Computed values

HSE06 + transition-state theory with a kT/h prefactor run on oxygen vacancy (V_O) close to the interface between amorphous Y2O3 and amorphous SiO2, 0.7 Å into the amorphous Y2O3 from interface 1, total charge +1, reaction: H in the O vacancy → the vacancy + H on a nearby anion (remark: one path at one site in one model; the products have a lower arrangement; not checked against measurements) finished: log10 of the ZPE-corrected reverse rate constant in s⁻¹ at 125 °C = 4.7, log10 of the ZPE-corrected reverse rate constant in s⁻¹ at 400 °C = 8.3
r2SCAN + transition-state theory with a kT/h prefactor run on Si dangling bond back-bonded to two Si and one O near the interface of the HfO2/SiO2/Si(001) stack, 0.5 Å into the Si from interface 4, the lower (001) face of Si against SiO2, total charge 0, reaction: among the atoms of Si-H + HF, a step that breaks Si-H, O-H and Hf-F and forms Si-F, Hf-H and H-H (remark: one path at one site in one model; a more direct path may be much lower; not checked against measurements) finished: log10 of the ZPE-corrected reverse rate constant in s⁻¹ at 125 °C = -20.1, log10 of the ZPE-corrected reverse rate constant in s⁻¹ at 400 °C = -6.4
r2SCAN + transition-state theory with a kT/h prefactor run on an O vacancy near the interface of amorphous Al2O3 on amorphous InGa3Zn2O8, 0.7 Å into the amorphous Al2O3 from interface 1, total charge 0, reaction: the O vacancy + H2 → 2 H on its cations (remark: one path at one site in one model; not checked against measurements) finished: log10 of the ZPE-corrected reverse rate constant in s⁻¹ at 125 °C = -13.3, log10 of the ZPE-corrected reverse rate constant in s⁻¹ at 400 °C = -2.4
r2SCAN + transition-state theory with a kT/h prefactor run on V_O defect in the vicinity of the interface between HfO2/SiO2 and Si0.75Ge0.25(001) coherently strained to Si, 1.2 Å into the amorphous SiO2 from interface 1, the upper (001) face of Si0.75Ge0.25 against SiO2, total charge +1, reaction: among the atoms of Si-H-Si, a step that breaks Si-H and forms O-H (remark: one path at one site in one model; a more direct path may be much lower; the products have a lower arrangement; not checked against measurements) finished: log10 of the ZPE-corrected reverse rate constant in s⁻¹ at 125 °C = 1.5, log10 of the ZPE-corrected reverse rate constant in s⁻¹ at 400 °C = 6.4
r2SCAN + transition-state theory with a kT/h prefactor run on Si_3≡Si• centre near the interface of SiO2 on Si0.75Ge0.25(001) strained to Si, 0.8 Å into the Si0.75Ge0.25 from interface 2, total charge +1, reaction: Si-H → bare Si + H in a nearby bond (remark: one path at one site in one model; the products have a lower arrangement; the same calculation in HSE06 missed its lab check) finished: log10 of the ZPE-corrected reverse rate constant in s⁻¹ at 125 °C = 6.2, log10 of the ZPE-corrected reverse rate constant in s⁻¹ at 400 °C = 9.2
r2SCAN+rVV10 + transition-state theory with a kT/h prefactor run on a Ga dangling bond (backed by two Sb and one O) near the interface of Al2O3 on Ga-terminated GaSb(001), 0.2 Å into the GaSb from interface 1, the upper cation-terminated (001) face of GaSb against Al2O3, total charge 0, reaction: Ga• + H2 → Ga-H + H (remark: one path at one site in one model; the released atom ends up bonded, not free; the products have a lower arrangement; not checked against measurements) finished: log10 of the ZPE-corrected reverse rate constant in s⁻¹ at 125 °C = 4.2, log10 of the ZPE-corrected reverse rate constant in s⁻¹ at 400 °C = 8.0
HSE06 + transition-state theory with a kT/h prefactor run on oxygen vacancy (V_O) close to the interface between amorphous Al2O3 and amorphous InGaZnO4, 2.4 Å into the amorphous InGaZnO4 from interface 1, total charge 0, reaction: the O vacancy + H2 → 2 H on its cations (remark: one path at one site in one model; not checked against measurements) finished: log10 of the ZPE-corrected reverse rate constant in s⁻¹ at 125 °C = -6.3, log10 of the ZPE-corrected reverse rate constant in s⁻¹ at 400 °C = 1.8
r2SCAN+rVV10 + transition-state theory with a kT/h prefactor run on •N≡Si2Al center near the Si3N4 interface with polar Al0.25Ga0.75N surfaces, 1.2 Å into the amorphous Si3N4 from interface 1, the metal face, (0001), of Al0.25Ga0.75N against Si3N4, total charge 0, reaction: N• + H2 → N-H + H (remark: one path at one site in one model; the released atom ends up bonded, not free; an end point may not be fully relaxed; not checked against measurements) finished: log10 of the ZPE-corrected reverse rate constant in s⁻¹ at 125 °C = 7.0, log10 of the ZPE-corrected reverse rate constant in s⁻¹ at 400 °C = 9.6
HSE06 + transition-state theory with a kT/h prefactor run on O-vacancy defect near the interface of an amorphous SiO2 film on amorphous InGaZnO4 (model #2), 1.2 Å into the amorphous InGaZnO4 from interface 1, total charge +1, reaction: H in the O vacancy → the vacancy + H on a nearby anion (remark: one path at one site in one model; the products have a lower arrangement; not checked against measurements) finished: log10 of the ZPE-corrected reverse rate constant in s⁻¹ at 125 °C = 6.2, log10 of the ZPE-corrected reverse rate constant in s⁻¹ at 400 °C = 9.2
HSE06 + transition-state theory with a kT/h prefactor run on a Ga dangling bond (backed by two As and one O) near the interface of Al2O3 on Ga-terminated GaAs(001), 0.5 Å into the GaAs from interface 2, the lower cation-terminated (001) face of GaAs against Al2O3, total charge +1, reaction: Ga-H + H in a bond of the channel → bare Ga + H2 (remark: one path at one site in one model; the bonds that change differ from those named; not checked against measurements) finished: log10 of the ZPE-corrected reverse rate constant in s⁻¹ at 125 °C = -0.8, log10 of the ZPE-corrected reverse rate constant in s⁻¹ at 400 °C = 5.0
HISS + transition-state theory with a kT/h prefactor run on near-interface Si dangling bond with two C and one N back-bonds at nitrided SiO2 on 4H-SiC(11-20), 0.6 Å into the 4H-SiC from interface 1, total charge 0, reaction: Si• + HCl → Si-Cl + H (remark: one path at one site in one model; the products have a lower arrangement; not checked against measurements) finished: log10 of the ZPE-corrected reverse rate constant in s⁻¹ at 125 °C = 6.7, log10 of the ZPE-corrected reverse rate constant in s⁻¹ at 400 °C = 9.5
HSE06 + transition-state theory with a kT/h prefactor run on an O vacancy near the interface of amorphous HfO2 on amorphous In3GaZn2O8, 1.2 Å into the amorphous HfO2 from interface 2, total charge +2, reaction: H in the O vacancy + H on a nearby anion → the vacancy + H2 (remark: one path at one site in one model; an end point may not be fully relaxed; may include a change elsewhere in the stack; not checked against measurements) finished: log10 of the ZPE-corrected reverse rate constant in s⁻¹ at 125 °C = 8.8, log10 of the ZPE-corrected reverse rate constant in s⁻¹ at 400 °C = 10.7
HSE06 + transition-state theory with a kT/h prefactor run on O vacancy near the interface of orthorhombic Hf0.5Zr0.5O2(100) on amorphous Al2O3, 0.7 Å into the amorphous Al2O3 from interface 1, total charge +2, reaction: H in the O vacancy + H on a nearby anion → the vacancy + H2 (remark: one path at one site in one model; not checked against measurements) finished: log10 of the ZPE-corrected reverse rate constant in s⁻¹ at 125 °C = 10.6, log10 of the ZPE-corrected reverse rate constant in s⁻¹ at 400 °C = 11.8
HSE06 + transition-state theory with a kT/h prefactor run on N dangling bond (backed by three Si) near the interface of Si3N4 on Si(111), 5.2 Å into the amorphous Si3N4 from interface 1, total charge 0, reaction: N• + H2 → N-H + H (remark: one path at one site in one model; not checked against measurements) finished: log10 of the ZPE-corrected reverse rate constant in s⁻¹ at 125 °C = 8.6, log10 of the ZPE-corrected reverse rate constant in s⁻¹ at 400 °C = 10.6
r2SCAN + transition-state theory with a kT/h prefactor run on oxygen vacancy (V_O) close to the interface between amorphous HfO2 and amorphous InGaZnO4, 0.7 Å into the amorphous HfO2 from interface 2, total charge +2, reaction: H in the O vacancy + H on a nearby anion → the vacancy + H2 (remark: one path at one site in one model; not checked against measurements) finished: log10 of the ZPE-corrected reverse rate constant in s⁻¹ at 125 °C = 9.6, log10 of the ZPE-corrected reverse rate constant in s⁻¹ at 400 °C = 11.2
r2SCAN+rVV10 + transition-state theory with a kT/h prefactor run on dangling bond on a silicon atom with two nitrogen and one oxygen nearest neighbors, in the vicinity of the Si2N2O/Si(001) interface, 3.4 Å into the amorphous Si2N2O from interface 2, total charge 0, reaction: Si-H + HF → Si-F + H2 (remark: one path at one site in one model; not checked against measurements) finished: log10 of the ZPE-corrected reverse rate constant in s⁻¹ at 125 °C = -15.4, log10 of the ZPE-corrected reverse rate constant in s⁻¹ at 400 °C = -3.6
HSE06 + transition-state theory with a kT/h prefactor run on Si(001)/SiO2 interface, Si dangling bond (backed by three Si, a centre of the Pb family) near the interface, 0.9 Å into the Si from interface 1, total charge +1, reaction: Si-H + H on an anion → bare Si + H2 (remark: one path at one site in one model; the H2 is bound to the site; may include a change elsewhere in the stack; this method missed its lab check) finished: log10 of the ZPE-corrected reverse rate constant in s⁻¹ at 125 °C = 7.1, log10 of the ZPE-corrected reverse rate constant in s⁻¹ at 400 °C = 9.7
HISS + transition-state theory with a kT/h prefactor run on an O vacancy near the interface of amorphous Al2O3 on bixbyite In2O3(001), 7.3 Å into the bixbyite In2O3 from interface 1, total charge 0, reaction: the O vacancy + H2 → 2 H on its cations (remark: one path at one site in one model; an end point may not be fully relaxed; may include a change elsewhere in the stack; not checked against measurements) finished: log10 of the ZPE-corrected reverse rate constant in s⁻¹ at 125 °C = -7.6, log10 of the ZPE-corrected reverse rate constant in s⁻¹ at 400 °C = 1.0
HSE06 + transition-state theory with a kT/h prefactor run on oxygen vacancy (V_O) close to the interface between amorphous Al2O3 and amorphous InGaZn4O7, 1.9 Å into the amorphous Al2O3 from interface 1, total charge +2, reaction: H in the O vacancy + H on a nearby anion → the vacancy + H2 (remark: one path at one site in one model; not checked against measurements) finished: log10 of the ZPE-corrected reverse rate constant in s⁻¹ at 125 °C = 7.4, log10 of the ZPE-corrected reverse rate constant in s⁻¹ at 400 °C = 9.9
r2SCAN + transition-state theory with a kT/h prefactor run on oxygen vacancy (V_O) close to the interface between amorphous HfO2 and amorphous InGaZn4O7, 1.8 Å into the amorphous InGaZn4O7 from interface 1, total charge 0, reaction: the O vacancy + H2 → 2 H on its cations (remark: one path at one site in one model; more than one step, with one saddle converged; not checked against measurements) finished: log10 of the ZPE-corrected reverse rate constant in s⁻¹ at 125 °C = -1.4, log10 of the ZPE-corrected reverse rate constant in s⁻¹ at 400 °C = 4.7
HSE06 + transition-state theory with a kT/h prefactor run on Si4O5N2 on Si(001), Si dangling bond (backed by three Si, a model of the Pb1 centre) near the interface, 1.0 Å into the Si from interface 2, total charge +1, reaction: Si-H + H in a bond of the channel → bare Si + H2 (remark: one path at one site in one model; the H2 is bound to the site; this method missed its lab check) finished: log10 of the ZPE-corrected reverse rate constant in s⁻¹ at 125 °C = 7.6, log10 of the ZPE-corrected reverse rate constant in s⁻¹ at 400 °C = 10.0
r2SCAN + transition-state theory with a kT/h prefactor run on ordinary near-interface As–As bond in Al2O3/In0.5Ga0.5As(001) (As-terminated substrate), 1.2 Å into the In0.5Ga0.5As from interface 1, the upper As-terminated (001) face of In0.5Ga0.5As against Al2O3, total charge 0, reaction: among the atoms of As-As + HF, a step that breaks As-As, Al-O and F-H and forms As-As, As-H, Al-F and Al-F (remark: one path at one site in one model; a more direct path may be much lower; an end point may not be fully relaxed; not checked against measurements) finished: log10 of the ZPE-corrected reverse rate constant in s⁻¹ at 125 °C = -10.6, log10 of the ZPE-corrected reverse rate constant in s⁻¹ at 400 °C = -0.8
r2SCAN + transition-state theory with a kT/h prefactor run on regular O atom near the interface of amorphous Al2O3 on β-Ga2O3(-201), 1.4 Å into the amorphous Al2O3 from interface 1, total charge +1, reaction: O-H → H on another O, sought towards the channel's middle (remark: one path at one site in one model; not checked against measurements) finished: log10 of the ZPE-corrected reverse rate constant in s⁻¹ at 125 °C = 8.4, log10 of the ZPE-corrected reverse rate constant in s⁻¹ at 400 °C = 10.5
r2SCAN + transition-state theory with a kT/h prefactor run on oxygen vacancy (V_O) close to the interface between amorphous Al2O3 and amorphous In3GaZn2O8, 2.1 Å into the amorphous Al2O3 from interface 2, total charge +1, reaction: H in the O vacancy → the vacancy + H on a nearby anion (remark: one path at one site in one model; the products have a lower arrangement; not checked against measurements) finished: log10 of the ZPE-corrected reverse rate constant in s⁻¹ at 125 °C = 8.3, log10 of the ZPE-corrected reverse rate constant in s⁻¹ at 400 °C = 10.4